NiSi [Pnma], randomly placed Zn atoms on Si sites, 6.2 per 100 lattice sites, or 12% of the Si sites by PBEsol (remark: a cell changed shape, which a film might not allow) -> typical nearest-neighbor distance d(Zn–Zn) 3.13 Å, typical distance d(Zn–Si) to the closest Si atom 2.61 Å, typical distance d(Zn–Ni) to the closest Ni atom 2.38 Å, typical nearest-neighbor distance d(Si–Si) 2.61 Å, typical distance d(Si–Ni) to the closest Ni atom 2.26 Å, typical nearest-neighbor distance d(Ni–Ni) 2.62 Å